DFT results

Q: What does r2SCAN+SOC give for francium copper silver antimonide (Fr₃Cu₂AgSb₂) in C2/m, no. 12 (remark: doubtful: the cell and its end members may not have kept one structure)?
A: The energy of mixing from Fr3Ag3Sb2 and Fr3Cu3Sb2 in the R-3m structure is -0.963 meV/atom.